Computed values

crystal & symmetry & functional & magnetic moment [μB/atom] \\
\hline
ZnKP3O9 & R3, no. 146 & r2SCAN & 0.00 \\
Fe2Ba3O7 & Ccce, no. 68 & r2SCAN+U & 0.67 \\
BaPa2O6 & P-3m1 & r2SCANh & 0.00 \\
Ba2RuO6B & P4bm, no. 100 & r2SCAN & 0.00 \\
Fe3W2Nb2 & P6/mmm, no. 191 & r2SCAN & 0.00 \\
Zr5Ca2O12 & P-1, no. 2 & r2SCAN & 0.00 \\
MnSnCl4 & Fdd2 & r2SCAN+U & 0.00 \\
Tl3CdCl5 & I4/mcm & PBE & 0.00 \\